Computed values

Q: What does DD-PBE0 on HSE06 geometries give for the Va_Ge-Bi_Ge associate in diamond-cubic Ge (No. 227) (at the measured lattice, charge 0, spin 1/2, about Cs symmetry) (remark: probably depends on the cell's size; sensitive to the k-mesh)?
A: The net spin on all the Bi atoms is 0.00 electrons and the net spin on all the Ge atoms is 1.00 electrons.

Task: estimate the r2SCAN on HSE06 geometries result for a Bi_Si center in N₂OSi₂ (No. 36) (charge -2, spin 1/2, about C1 symmetry) (remark: this charge is never the stable one).
Answer: net spin on all the Bi atoms 0.54 electrons, net spin on all the N atoms 0.32 electrons, net spin on all the O atoms 0.10 electrons and net spin on all the Si atoms 0.04 electrons

Q: What does PBEsol on HSE06 geometries give for a Bi_Si center in α-quartz O₂Si (charge 0, spin 1/2, about C1 symmetry)?
A: The net spin on all the Bi atoms is 0.22 electrons, the net spin on all the O atoms is 0.77 electrons and the net spin on all the Si atoms is 0.02 electrons.